Simulation summary

Cu$_2$HfBr$_6$ (space group R$\bar{3}$) by r2SCAN+D4 → net spin moment 0.00 μ_B/atom
La$_3$Fe$_2$H$_{13}$ (space group R3m) by r2SCAN → net spin moment 0.00 μ_B/atom
Rb2RaH4 (space group I-42d) by r2SCAN+rVV10 → net spin moment 0.00 μ_B/atom
Ba$_2$Pt$_2$SiP (space group P2$_1$) by r2SCAN → net spin moment 0.00 μ_B/atom
half-Heusler ScPtSb by r2SCAN → net spin moment 0.00 μ_B/atom
Ba$_2$ZnO$_3$ (space group Immm) by r2SCAN → net spin moment 0.00 μ_B/atom
ZrBH (space group R$\bar{3}$m) by PBEsol → net spin moment 0.00 μ_B/atom
LuBi2O4Cl (space group P4/mmm) by r2SCAN → net spin moment 0.00 μ_B/atom
YOBr (space group P4/nmm) by rev-vdW-DF2 → net spin moment 0.00 μ_B/atom
SrPd (space group Pm-3m) by PBE → net spin moment 0.00 μ_B/atom
rutile (TiO$_2$) by r2SCAN+rVV10 → net spin moment 0.00 μ_B/atom
Na$_3$LiMo$_2$O$_8$ (space group P4$_3$32) by r2SCAN → net spin moment 0.00 μ_B/atom
Pd$_2$In$_3$Sn (space group P$\bar{4}$m2) by r2SCAN → net spin moment 0.00 μ_B/atom
BaNiRuAs$_2$ (space group P4/nmm) by r2SCAN+rVV10 → net spin moment 0.00 μ_B/atom
Na$_3$TlI$_4$ (space group Pm$\bar{3}$m) by r2SCAN+rVV10 → net spin moment 0.00 μ_B/atom
Na$_2$PbZnO$_4$ (space group I$\bar{4}$) by r2SCAN+rVV10 → net spin moment 0.00 μ_B/atom
NaSrBi$_2$O$_6$ (space group Pmc2$_1$) by PBEsol → net spin moment 0.00 μ_B/atom
ThCo2P2 (space group I4/mmm) by r2SCAN → net spin moment 0.00 μ_B/atom
KPt$_2$ (space group P6/mmm) by PBE → net spin moment 0.28 μ_B/atom
Er$_2$NiSn$_6$ (space group Amm2) by r2SCAN (remark: 4f moments left out) → net spin moment 0.00 μ_B/atom
CsTlGe$_2$Cl$_6$ (space group R3) by r2SCAN+rVV10 → net spin moment 0.00 μ_B/atom
ScNi$_3$H (space group Pm$\bar{3}$m) by r2SCAN → net spin moment 0.00 μ_B/atom
delafossite AgAlO$_2$ (space group R$\bar{3}$m) by r2SCAN+rVV10 → net spin moment 0.00 μ_B/atom
RhTeCl (space group P$\bar{3}$m1) by vdW-DF-cx → net spin moment 0.00 μ_B/atom